First-principles data

Crystal	Space group	Functional	Reciprocal of the direction-averaged inverse hole effective mass [m_e]
HfSiC2	P3m1	r2SCAN	0.926